DFT results

We ran HSE06 (partly with r2SCAN force constants) + T-matrix and Boltzmann transport on a Ni interstitial defect (Ni(i)) in zinc oxide (defect conc. 1E20/cm3, q = +2, 2 unpaired e⁻, directional avg., excl. free-carrier scattering) (remark: the same calculation in r2SCAN missed its lab check on dopants that give free carriers; the defect's scattering is probably a little low; leaves out scattering by the defect's spin or reorientation) and found that its lattice thermal conductivity suppression (1 − κL/κL,0) at 300 K is 38 % and its defect-induced thermal resistivity at 300 K is 11 m K/kW.

We ran r2SCAN with half a core hole on an O atom (of a hydroxyl; neighbours Ga at 1.93 Å (which has 4 O), In at 2.35 Å (6 O); H at 0.975 Å; 0.97 Å from the defect) at interstitial H (charge +1; as a hydroxyl; nearest metals Ga at 2.4 Å, In at 2.6 Å, In at 2.8 Å, Zn at 2.9 Å and Ga at 3.1 Å) in a-InGaZnO4 model prepared by cooling at 270 K/ps (remark: such values missed their lab check; a learned potential made the glass) and found that its oxygen K-edge absorption threshold shift ΔE relative to the same atom in the absence of the defect is 2.24 eV and its O K-edge NEXAFS centroid shift referenced to the same atom without the defect is 1.57 eV.

We ran r2SCAN+rVV10 on ZnO (wurtzite), Ge content 4.17% of cation sites, compensating cation vacancies 4.17% of cation sites (unstressed, one Zn44Ge2O48 SQS, +P to −P along the lowest unconstrained path located, 48 f.u. switched) and found that its transition-state cell volume normalised by the number of cation sites is 23.83 Å³, its saddle-point c/a ratio is 1.603 and its computed energy gap (at the transition state) is 1.16 eV.

When the reaction Sn-O-H* + SiH3(NiPr2) → Sn-O-SiH3* + HNiPr2 (next cycle's ligand exchange; following O-H* + SnCl4 → O-SnCl3* + HCl and then O-SnCl3* + H2O → O-SnCl2(OH)* + HCl and then O-SnCl2(OH)* + H2O → O-SnCl(OH)2* + HCl and then O-SnCl(OH)2* + H2O → O-Sn(OH)3* + HCl; the grafted Sn is bonded to one O and one OH of the surface) on α-cristobalite SiO2(101) surface with 4.9 single silanol groups/nm² (slab area 1.63 nm² per cell) is calculated with HSE06-D3(BJ)//r2SCAN+rVV10 (remark: r2SCAN+rVV10 missed its lab check on barriers; a barrierless path may exist; other bonds change too; the starting surface has a lower form), the ΔE‡_rev (adsorbed products → TS) is 1.32 eV and the overall activation energy (maximum energy increase from any state to any later state, including desorption) is 0.86 eV.

When a Ge–F defect pair (GeY–FO) in cubic yttrium oxide (charge +2, on the Y site with 6 O at 2.25 to 2.33 Å, atom: O with 1 Ge at 1.80 Å and 3 Y at 2.41 to 2.46 Å, 1.8 Å from the defect) is calculated with r2SCAN ΔSCF (remark: such values missed their lab check), the O 1s core-electron binding energy shift (ΔCEBE) relative to the pristine lattice is 1.68 eV, the initial-state contribution to the O 1s core-level shift relative to the perfect crystal is 1.57 eV and the screening contribution to the O 1s binding-energy shift with respect to the pristine crystal is 0.11 eV.

When the encounter complex of IrCl(CO)2 and CH3CH2I en route to the oxidative-addition product Ir(C2H5)ClI(CO)2 in the gas phase (calculated as a singlet) is calculated with ωB97M-V//ωB97X-D3(BJ) (remark: not checked against measurements), the relative enthalpy at 298 K (vs. separated reactants) is -103.3 kJ mol⁻¹.

When an In atom (bonded to 5 O; 3.99 Å from the defect) at an O vacancy holding one H (charge +1; as H on metal; the missing O was bonded to 1 Ga and 3 Zn; nearest metals Zn at 1.6 Å, Ga at 2.3 Å, Zn at 2.5 Å, Ga at 3.0 Å and Zn at 3.2 Å) in a-InGaZnO (In:Ga:Zn = 1:3:6) is calculated with HSE06 on r2SCAN geometries (remark: such values missed their lab check, which had only other elements; a learned potential made the glass), the ¹¹⁵In NMR quadrupolar coupling parameter C_Q is 312 MHz.

When a W–Mg defect pair (WHf–MgHf) in monoclinic hafnium oxide in P21/c (charge +1, spin 1/2, about C1 symmetry, nucleus: Hf with 7 O at 2.04 to 2.24 Å, 2.24 Å from the atom with the most spin) is calculated with PBEsol on HSE06 geometries (remark: this charge is never the stable one; the isotropic part lacks core polarization), the isotropic hyperfine coupling constant of ¹⁷⁷Hf is -12.5 MHz and the ¹⁷⁷Hf anisotropic hyperfine parameter b (A∥ = a + 2b) is -0.35 MHz.

When an O atom (neighbours Ga at 1.95 Å (which has 5 O), In at 2.14 Å (5 O), In at 2.23 Å (6 O)) in a-In-Ga-O (cation ratio In:Ga = 1:2) (defect-free, melt-quenched sample 5, broadened by 1 eV, energy scale aligned to the experimental peak of ZnO) is calculated with LAK with a full core hole on r2SCAN geometries (remark: such values missed their lab check; a learned potential made the glass), the photon energy at which the O K-edge absorption cross section first reaches 0.25 Mb is 531.35 eV, the intensity-weighted mean energy of the O K-edge absorption (528–548 eV) is 538.32 eV, the 1st peak energy in O K-XANES (of 3 peaks) is 534.4 eV, the hν at the 2nd of 3 O K-edge absorption maxima is 538.4 eV and the O K-edge XANES peak position (peak 3 of 3) is 545.2 eV.

When an In atom (bonded to 6 O; to 5 O without the defect; 3.30 Å from the defect) at an O vacancy holding one H (charge +1; as H on metal; the missing O was bonded to 4 In; nearest metals In at 2.0 Å, In at 2.3 Å, In at 2.4 Å, In at 2.5 Å and In at 3.3 Å) in a-In-Ga-O (cation ratio In:Ga = 2:1) is calculated with HSE06 on r2SCAN geometries (remark: such values missed their lab check, which had only other elements; a learned potential made the glass; includes a lasting rearrangement of the glass), the ¹¹⁵In NMR quadrupolar coupling parameter C_Q is -234 MHz.

We ran transition-state theory on r2SCAN+rVV10 on the reaction C3H8(g) → CH(CH3)2* + H* (dissociative adsorption; CH(CH3)2 goes to the Ga atom and H to the N atom) at two bonded surface atoms (bare Ga and bare N) on pristine (11-20) facet of GaN (slab area 1.14 nm² per cell) (remark: this method missed its lab check on barriers; a lower path may exist) and found that its log10 of the number of barrier crossings per second per free site from the gas at 1 Torr and 700 °C is -3.5, its log10 of the number of barrier crossings per second per free site from the gas at 1 Torr and 900 °C is -2.4, its log10 of the number of barrier crossings per second per free site from the gas at 1 Torr and 1100 °C is -1.6, its log10(kf/s⁻¹) at 700 °C starting from the adsorbed pre-reaction complex is 4.5, its log10(kf/s⁻¹) at 900 °C starting from the adsorbed pre-reaction complex is 5.8 and its log10(kf/s⁻¹) at 1100 °C starting from the adsorbed pre-reaction complex is 6.8.

We ran HSE06 hybrid DFT on a Na–Ga defect pair (NaMg–GaMg) in magnesium oxide (most stable geometry for each charge state) (remark: the pair may not be bound; not checked against measurements) and found that its charge-state -2 relaxation volume, Fermi level pinned to the valence band edge is 21.7 Å³, its relaxation volume (charge state -2, electron reservoir at the CBM) is 1.1 Å³, its slope of defect formation energy vs. (001) biaxial tensile strain, charge state -2, Fermi level at VBM is -308 meV/%, its strain derivative of the defect formation energy for uniaxial stress along [110] (tensile strain positive), charge state -2, EF at the VBM, minimum over defect orientations is -164 meV/% and its strain coefficient of the formation energy (tension positive) for uniaxial loading along [110] with free lateral relaxation, most positive over orientations, charge -2, Fermi level at EV is -129 meV/%.

When the ligand transfer F* + HBr → Br* + HF, which hands Br to a top In atom (originally bonded to 3 O and 3 F) on fluorinated bixbyite In2O3(111), with 3.4 F per nm² (1.78 nm² cell) is calculated with rev-vdW-DF2//r2SCAN+rVV10 (remark: not checked against measurements; the reagent may bind far more strongly at the surface's O), the E_ads of the reactant prior to reaction (more negative = stronger binding) is -0.19 eV.

We ran DFT (PBEsol) on α-In2Se3-type AlGaSSe2 monolayer, atomic planes Se/Al/S/Ga/Se from bottom to top (polar phase with the 4-coordinated metal on the bottom, coherent switching, fixed cell) (remark: not checked against measurements) and found that its switching barrier from the polar form is 11.83 meV per 5-atom cell and its reverse switching barrier (reversed → polar) is 387.75 meV per 5-atom cell.

We ran ωB97M-V//ωB97X-D3(BJ) on gaseous Hf(CF3)(NMe2)3 (name: tris(dimethylamido)(trifluoromethyl)hafnium) (remark: the ion is at best metastable) and found that its Hf 5d contribution to the orbital occupied by the extra electron at the optimized anion geometry is 66 %, its Hf 6s contribution to the orbital occupied by the extra electron at the optimized anion geometry is 19 %, its added-electron orbital character not attributable to occupied free-atom shells (geometry-optimized anion) is 5 % and its root-mean-square orbital radius r_rms of the excess electron (relaxed anion) is 1.9 Å.

When gaseous BMe2(dmp) (name: (3-dimethylaminopropyl)dimethylborane) is calculated with ωB97M-V//ωB97X-D3(BJ), the energy change on structural relaxation of the cation after vertical ionization is -1.23 eV.

We ran HSE06 hybrid DFT on an O vacancy with added NH near the a-SiO2/a-InGaZnO4 interface (2.2 Å from interface 1 on the amorphous InGaZnO4 side) (remark: one site in one model; the passivant doesn't stay bonded at the defect; this method missed its lab check) and found that its 14N isotropic hyperfine interaction at the main spin-bearing atom, charge state +5 is 17.2 MHz.

When the reaction MoH2Cp2* → MoHCp2* + H* on Mo/N-terminated β-Mo2N(001) is calculated with harmonic transition-state theory on RPBE//rev-vdW-DF2 (remark: an adsorbate's ring lies on the surface, and has nearly left its metal; it probably has a faster way to split), the 200 °C forward rate constant, log10(k/s⁻¹) is 8.3, the 300 °C forward rate constant, log10(k/s⁻¹) is 9.2, the 400 °C forward rate constant, log10(k/s⁻¹) is 9.8 and the log10 of the reverse reaction rate per site in s⁻¹ at unit coverages and 300 °C is 10.9.

When a Sn–In defect pair (SnSi–InSi) in silicon (net spin moment: 1 μB for charge 0, 0 μB for charge -1) is calculated with r2SCAN meta-GGA (remark: the pair isn't bound at some charges; such values missed their lab check), the Franck–Condon energy EFC in final charge state 0, from the ground-state geometry of initial charge state -1 is 0.06 eV, the Huang–Rhys S of the final charge state 0 after a vertical transition at the geometry of charge state -1 is 2.9, the effective phonon frequency ħΩ for charge state 0 in the 0/-1 configuration coordinate diagram is 22 meV, the Franck–Condon energy EFC in final charge state -1, from the ground-state geometry of initial charge state 0 is 0.11 eV, the Huang–Rhys S of the final charge state -1 after a vertical transition at the geometry of charge state 0 is 4.6 and the effective phonon frequency ħΩ for charge state -1 in the 0/-1 configuration coordinate diagram is 25 meV.

When Co(CH2CHCH2)(CO)3* → Co(CH2CHCH2)(CO)2* + CO* on Co/Si-terminated CoSi2(110) is calculated with r2SCAN+rVV10//rev-vdW-DF2 (remark: the same calculation in rev-vdW-DF2 missed its lab check; DFT didn't follow the whole path), the TS energy vs. gas-phase reactant is -0.53 eV.

We ran r2SCAN+rVV10 with HSE06 band edges on an Ar interstitial defect (Ar(i)) in alpha-molybdenum trioxide in Pnma (chemical potentials referenced to the elemental phases) (remark: a lower state may be missing; not converged with the cell's size; not checked against measurements) and found that its midgap formation energy is 3.45 eV and its equilibrium charge state for a mid-gap Fermi level is 0.00 e.

When interstitial Ta in β-Si3N4 in P63/m (net spin 1 μB at charge 0 and 0 μB at charge -1, in a metastable form at charge -1) is calculated with r2SCAN + one-dimensional multiphonon theory with HSE06 coupling (remark: one charge is never the lowest (negative U); other routes probably dominate; such values missed their lab check badly, and real capture can be far faster), the direct multiphonon electron capture cross-section at 300 K, charge state 0 is 4.2e-19 cm².

We ran r2SCAN meta-GGA on a Zn atom (with a share of the trapped electrons; neighbours O at 1.97, 2.05 and 2.22 Å; nearest metal Zn at 2.34 Å; 2.39 Å from the defect) at interstitial H (charge -1; as a hydroxyl; nearest metals Zn at 2.2 Å, Zn at 2.4 Å, Zn at 2.4 Å, Zn at 2.4 Å and Zn at 2.7 Å) in a-Ga-Zn-O (cation ratio Ga:Zn = 1:2) (remark: not checked against measurements; a learned potential made the glass; metals trap two of the electrons, and in HSE06 such forms are almost never as stable as charge +1; includes a lasting rearrangement of the glass; without the cell's charged background, about 0.2 eV higher per unit of positive charge; with the core hole its sign may differ) and found that its Zn 1s XPS binding energy shift (initial-state approximation) referenced to the mean of all Zn sites in the defect-free film is 0.32 eV and its ΔEB(Zn 1s, initial state) with respect to the same site in the defect-free cell is -0.17 eV.

We ran rev-vdW-DF2 on the band of the symmetric C-H stretch of CH3 bonded to C (2 modes per cell) at the reacting site after the step SiH3(NiPr2) → SiH3* + NiPr2* on bare Mo(110) (1.1 nm² cell) (remark: such values missed their lab check in r2SCAN+rVV10; the product may have lower forms) and found that its harmonic band position averaged over modes with intensities as weights is 2939 cm-1.